Computed values

1. MnPd6In (P4/mmm), neutral In vacancy, 32-atom cell, from the pure elements: SevenNet-0 (machine-learned potential) defect formation energy 2.96 eV
2. InB5P3As3 (Cm), neutral As vacancy (next to 4 B), 36-atom cell, from the pure elements: r²SCAN defect formation energy 4.15 eV
3. TiTaNb6 (Amm2), neutral Ta vacancy, 32-atom cell, from the pure elements: r²SCAN defect formation energy 2.51 eV
4. Zr2PtGa3 (P63/mmc), neutral Zr vacancy, 36-atom cell, from the pure elements: HSE (remark: doubtful: it includes the strain energy of another functional's geometry) defect formation energy 2.10 eV
5. SrCoSi (P4/nmm), neutral Sr vacancy, 24-atom cell, from the pure elements: r2SCAN+SOC defect formation energy 2.52 eV
6. ScRh6Ga5 (C2/m), neutral Rh vacancy (next to 7 Ga, 6 Rh and 1 Sc), 36-atom cell, from the pure elements: SevenNet-0 (machine-learned potential) defect formation energy 1.33 eV
7. Sr3CaAl8 (P3m1), neutral Sr vacancy (next to 12 Al and 4 Sr), 36-atom cell, from the pure elements: r²SCAN defect formation energy 1.82 eV
8. Mg3Cd5S6Se2 (Cm), neutral Mg interstitial, 32-atom cell, from the pure elements: LDA (remark: doubtful: it includes the strain energy of another functional's geometry) defect formation energy 1.20 eV
9. Hf5Fe2Au (I4/mcm), neutral Fe vacancy, 32-atom cell, from the pure elements: LDA (remark: doubtful: it includes the strain energy of another functional's geometry) defect formation energy 2.13 eV
10. La4Sb3O4 (C2), neutral La vacancy (site 2 of 3), 33-atom cell, from the pure elements: r²SCAN (remark: doubtful: it includes the strain energy of another functional's geometry) defect formation energy 6.76 eV
11. Zr4GaSnC2 (P-6m2), neutral Sn-on-Ga antisite, 32-atom cell, from the pure elements: LDA (remark: doubtful: it includes the strain energy of another functional's geometry) defect formation energy -0.58 eV
12. Sn2Ge5Si (Cm), neutral Si vacancy, 32-atom cell, from the pure elements: PET-OMat-S (machine-learned potential) defect formation energy 1.25 eV
13. Ti2Zr2MoC5 (R3m), neutral C vacancy (site 3 of 5), 40-atom cell, from the pure elements: GGA-PBEsol defect formation energy 1.01 eV
14. Ca2LaAl9 (C2/m), neutral Ca vacancy, 36-atom cell, from the pure elements: GGA-PBEsol defect formation energy 2.27 eV
15. Ga2Al3N2P3 (P1), neutral Ga vacancy (next to 3 N and 1 P), 30-atom cell, from the pure elements: SevenNet-l3i5 (machine-learned potential) defect formation energy 2.04 eV
16. AgZn4 (I4/mmm), neutral Ag vacancy, 25-atom cell, Ag-rich: r2SCAN+D3(BJ)-ATM defect formation energy 0.48 eV
17. Ni2CuIn (I-4m2), neutral Ni vacancy (site 2 of 2), 32-atom cell, from the pure elements: r2SCAN+rVV10 defect formation energy 0.54 eV
18. Ba3Ti2MoO9 (P-3m1), neutral O vacancy (next to 2 Ti), 30-atom cell, from the pure elements: GGA-PBEsol defect formation energy 5.59 eV
19. SnGe2Si3N8 (R3m), neutral Si vacancy, 28-atom cell, from the pure elements: LDA (remark: doubtful: it includes the strain energy of another functional's geometry) defect formation energy 10.04 eV
20. Na16Ba6N (Im-3m), neutral Na vacancy (6-fold site), 46-atom cell, from the pure elements: r²SCAN defect formation energy 0.52 eV
21. RbLi2YCl6 (R-3), neutral Y vacancy, 40-atom cell, from the pure elements: WC (remark: doubtful: it includes the strain energy of another functional's geometry) defect formation energy 13.10 eV
22. CaPdZn11 (P-1), neutral Zn vacancy (site 6 of 7), 26-atom cell, from the pure elements: r2SCAN+SOC (remark: doubtful: it includes the strain energy of another functional's geometry) defect formation energy 0.82 eV
23. CdZn7SeTe7 (Pm), neutral Zn interstitial, 32-atom cell, from the pure elements: PBEsol+D3(BJ) (remark: doubtful: it includes the strain energy of another functional's geometry) defect formation energy 1.97 eV
24. HfTa2VC3 (R3m), neutral antisite Hf on the vanadium sublattice, 28-atom cell, from the pure elements: LDA (remark: doubtful: it includes the strain energy of another functional's geometry) defect formation energy -0.97 eV
25. NbWTi2O8 (Cmm2), neutral Ti vacancy (site 1 of 2), 24-atom cell, from the pure elements: HSE (remark: doubtful: it includes the strain energy of another functional's geometry) defect formation energy 3.21 eV
26. IrAg2Zn5 (C2/m), neutral N interstitial, 32-atom cell, from the pure elements: OFR2 (remark: doubtful: it includes the strain energy of another functional's geometry) defect formation energy 1.53 eV
27. Ti2Co (I4/mcm), neutral Co vacancy, 24-atom cell, Co-rich: LDA (remark: doubtful: it includes the strain energy of another functional's geometry) defect formation energy 2.58 eV
28. Ba2SrZn (P4/mmm), neutral Zn interstitial, 32-atom cell, from the pure elements: r²SCAN defect formation energy -0.09 eV
29. La2Pt4Ga3Al (P-4m2), neutral Pt vacancy (site 2 of 3), 30-atom cell, from the pure elements: PET-MAD-S 1.6 (machine-learned potential) defect formation energy 1.57 eV
30. Ba2Au3Sn4Ge (P-4m2), neutral Au vacancy (5-fold site), 30-atom cell, from the pure elements: SevenNet-l3i5 (machine-learned potential) defect formation energy 0.84 eV
31. LaH2Cl, neutral La vacancy in a sheet, 72-atom cell, from the pure elements: vdW-DF2 (remark: doubtful: it includes the strain energy of another functional's geometry) defect formation energy 9.96 eV
32. SnSi15 (P3m1), neutral Si interstitial, 64-atom cell, Si-rich: TM (remark: doubtful: it includes the strain energy of another functional's geometry) defect formation energy 1.50 eV